Calculated properties

* Hf [P63/mmc], Pt solute atom at an Hf lattice site near the I2 SF on (0001): r²SCAN distance from Pt to its nearest atom (on the site nearest the fault plane) 2.935 Å, distance from Pt to its nearest atom (far from the fault) 3.047 Å, relaxation volume (far from the fault) -10.6 Å³
* Si [Fd-3m], interstitial Pt at the perfect 60° dislocation, Burgers vector 1/2⟨110⟩, line along ⟨110⟩, glide plane (111), core structure: glide set, with a 5/7 ring and its core atoms paired along the line, one defect per 15.4 Å of line: r²SCAN distance from Pt to its nearest atom (in the bulk, charge 0) 2.40 Å, Löwdin charge of Pt (in the bulk, charge 0) 0.32 e, relaxation volume (in the bulk, charge 0) 14.0 Å³
* an extra Pt atom in amorphous Si3N4, charge +2, mean over cells' lowest sites: r²SCAN (remark: this method missed its lab check; a learned potential made the glass; the guest binds to a flaw of the glass in some cells) distance from Pt to its nearest atom 1.99 Å